Compound & System & Theory & Remark & Stable defect charge at E$_F$ − E$_V$ = 0, with E$_V$ that of Al$_{0.25}$Ga$_{0.75}$N [e] & Most stable defect charge when the Fermi energy is at the bottom of the Al$_{0.25}$Ga$_{0.75}$N conduction band [e] \\
\hline
F-decorated N dangling bond with two Si neighbours near the interface of Si$_3$N$_4$ on the polar surfaces of Al$_{0.25}$Ga$_{0.75}$N & a-Si$_3$N$_4$/Al$_{0.25}$Ga$_{0.75}$N(000$\bar{1}$) N-face, interface 2, 4.6 Å into the a-Si$_3$N$_4$ & r2SCAN meta-GGA & one site in one model; shallow levels aren't counted; a lower structure may be missing; the passivant doesn't stay bonded at the defect; the defect moves or rebonds away from this site; a nearby site is lower; a lower state of another sort isn't counted; the carrier is trapped on other atoms nearby & 1 & -2 \\
N replacing O near the interface of SiO$_2$ on the polar Al$_{0.25}$Ga$_{0.75}$N surfaces & 1.1 Å deep in a-SiO$_2$ beyond interface no. 1 (metal-polar Al$_{0.25}$Ga$_{0.75}$N(0001)), 1 Al and 1 Si around the site & HISS & one site in one model; shallow levels aren't counted & 3 & -1 \\